{"formula": "CdBeSSe(11-20) surface", "sg": "P3m1", "case": "13.3 Å film", "xc": "DFT (r2SCAN)", "electron affinity χ [eV]": 3.5}
{"formula": "WMo₂CrN₄ (tungsten molybdenum chromium nitride)", "sg": "P-6m2", "xc": "DFT (r2SCAN)", "cell parameter a [Å]": 2.806, "c-axis lattice parameter [Å]": 11.21}
{"formula": "ScGeSb3Te7", "sg": "P3m1", "case": "Bi substituting for Te (site 6 of 7), 1 in 28", "xc": "PET-MAD-S 1.6 (machine-learned potential)", "remark": "doubtful: it includes the strain energy of another functional's geometry", "energy of substitution [eV]": 1.1}
{"formula": "Zr-Nb-Sn compound Zr₃Nb₂Sn₃", "sg": "P6₃/mcm", "case": "neutral Snᵢ, 32-atom cell, from the pure elements", "xc": "hybrid DFT (HSE06)", "remark": "doubtful: it includes the strain energy of another functional's geometry", "energy of formation [eV]": -0.1}
{"formula": "TiPd2Sn", "case": "(100) film, about 8 Å thick ({110} on the underlying tetragonal axes), with Pt for the outermost Pd", "xc": "PBEsol+DMFT", "maximum dynamically screened moment of a d shell in the paramagnetic state [Bohr magnetons]": 0.383, "largest instantaneous d-shell magnetic moment [Bohr magnetons]": 1.622, "quasiparticle mass renormalization": 1.230}
{"formula": "Ru-Au-Al compound Ru₄AuAl₅", "sg": "P4/mmm", "case": "(110) surface, 6.4 Å film", "xc": "PET-OMat-S (machine-learned potential)", "E_surf [J/m2]": 1.8}
{"formula": "GaInS₂Se", "sg": "Cmc2₁", "xc": "HSEsol", "computed E_gap [eV]": 2.4}
{"formula": "Pd₄Ge (palladium germanide)", "sg": "Cmmm", "case": "neutral V_{Pd} (next to 2 Ge and 9 Pd), 30-atom cell, Ge-rich", "xc": "r²SCAN+SOC", "remark": "doubtful: it includes the strain energy of another functional's geometry", "energy of formation [eV]": 0.9}
{"formula": "Li-Sr-Bi compound LiSrBi", "sg": "Pnma", "case": "(100) surface, 16.2 Å film", "xc": "hybrid DFT (HSE06)", "mean distance to the closest neighbouring atom [Å]": 3.004, "film thickness (nucleus to nucleus) [Å]": 18.44, "separation of the closest pair of atoms [Å]": 2.732}
{"formula": "BaH2Cu3V2O10", "sg": "C2/m", "case": "S substituting for O (site 1 of 4), 1 in 20", "xc": "GAM", "remark": "not the ground state; doubtful: the moment doesn't fit the electron count, so bands are partly filled on this k-mesh", "computed max. energy gap near EF [eV]": 1.490, "computed HOMO-LUMO gap [eV]": 0.000}
{"formula": "Zn₄Ir₈TiZrHf₂", "sg": "Imm2", "xc": "AM05", "remark": "doubtful: it includes the strain energy of another functional's geometry", "E_form [eV/atom]": -0.6}
{"formula": "Ti-Nb compound TiNb₅", "sg": "Cmmm", "case": "(100) surface, 6.9 Å film", "xc": "r²SCAN+SOC", "E_vac − EF [eV]": 4.6}
{"formula": "CsPbTlCl₆ (cesium lead thallium chloride)", "sg": "P312", "xc": "PET-OMAD-S (machine-learned potential)", "C44 [GPa]": 4.55, "νH": 0.381, "isotropic aggregate VP [km s⁻¹]": 1.965, "polycrystalline transverse sound velocity [km s⁻¹]": 0.861, "Debye temperature (elastic) [K]": 86.98}
{"formula": "Ru2Co11NiZn2", "sg": "I4/mmm", "xc": "DFT-PBEsol", "volume per atom [Å³/atom]": 11}
{"formula": "V-Ni-Ga compound V₄NiGa", "sg": "Cmmm", "xc": "OFR2", "mean density of states in a window of roughly ±0.2 eV centred on EF [states/eV per atom]": 0.715}
{"formula": "Sc6TeO12", "sg": "R-3", "xc": "r²SCAN+D3(BJ)-ATM", "volume per atom [Å³/atom]": 11}
{"formula": "BaCrO₄ (barium chromium oxide)", "sg": "Cmcm", "case": "(001) surface, 4.0 Å film", "xc": "DFT (r2SCAN)", "electron affinity χ [eV]": 4.0}
{"formula": "Sc₄GeTe₄(110) surface", "sg": "C2/m", "case": "15.1 Å film", "xc": "DFT (r2SCAN)", "IP [eV]": 4.5}
{"formula": "ordered W₀.₅Mo₄.₅Ge₃", "sg": "C2", "xc": "HSEsol", "mean density of states in a window of roughly ±0.4 eV centred on EF [states/eV per atom]": 0.476}
{"formula": "MgSn₂As₂ (magnesium tin arsenide)", "sg": "R-3m", "case": "(11-20) surface, 8.1 Å film", "xc": "SG4", "E_vac − EF [eV]": 4.4}
{"formula": "BeZn₄Te₅ (beryllium zinc telluride)", "sg": "R3m", "xc": "r²SCAN0", "computed max. energy gap near EF [eV]": 3.507, "computed HOMO-LUMO gap [eV]": 3.507}
{"formula": "InNbO₄ (indium niobium oxide)", "sg": "P2/c", "case": "Lu_{Nb}, 1 in 4", "xc": "DD-RSH-CAM", "remark": "doubtful", "computed max. energy gap near EF [eV]": 3.428}
{"formula": "Pb₇S₃Se₃Te", "sg": "P1", "case": "neutral Teᵢ, 28-atom cell, from the pure elements", "xc": "r²SCAN+rVV10", "remark": "doubtful: it includes the strain energy of another functional's geometry", "energy of formation [eV]": 2.1}
{"formula": "Sn₂Pb₆Te₃SSe₄", "sg": "Cm", "xc": "SevenNet-0 (machine-learned potential)", "maximum zone-centre vibrational frequency of the computational cell [cm-1]": 166.8, "enthalpy of mixing ΔH_mix from the R-3m end members Pb₃SnS₂Se₂ and Pb₃SnTe₂Se₂ [meV atom⁻¹]": 4.73}
{"formula": "antiferroelectric ZrPbO₃", "xc": "DFT (LDA)", "remark": "doubtful: it includes the strain energy of another functional's geometry", "E_form [eV/atom]": -2.7}
{"formula": "ordered ScSe₀.₂₅S₀.₇₅", "sg": "P6₃/mmc", "case": "neutral V_{S} (site 2 of 2), 48-atom cell, from the pure elements", "xc": "r²SCAN-L", "remark": "doubtful: it includes the strain energy of another functional's geometry", "energy of formation [eV]": 4.5}
{"formula": "Co-Ag-Cu compound Co₂Ag₂Cu", "case": "slab cut parallel to the (001) plane, about 11 Å thick (on the ordered crystal's own axes), with In for the outermost Ag", "xc": "DFT (r2SCAN)", "net magnetization [Bohr magnetons per atom]": 0.7}
{"formula": "Ti-W compound TiW₂", "sg": "I4/mmm", "case": "neutral Oᵢ, 27-atom cell", "xc": "hybrid DFT (HSE06)", "mean density of states in a window of roughly ±0.4 eV centred on EF [states/eV per atom]": 0.599}
{"formula": "Y-Au-Ag-Al compound YAuAgAl", "sg": "F-43m", "case": "neutral Ag_{Al}, 32-atom cell, from the pure elements", "xc": "DFT (r2SCAN)", "energy of formation [eV]": 0.6}
{"formula": "SnAsTe3", "sg": "R3m", "xc": "rVV10", "E_form [eV/atom]": -0.1}
{"formula": "Ir-Pd compound Ir₂Pd₃", "sg": "R-3m", "case": "(10-11) surface, 9.4 Å film", "xc": "DFT (LDA)", "E_vac − EF [eV]": 5.3}
{"formula": "MgAg2TeSe4", "sg": "Imma", "case": "neutral Mg vacancy, 32-atom cell", "xc": "MS-PBEl", "mean density of states in a window of roughly ±0.4 eV centred on EF [states/eV per atom]": 0.324}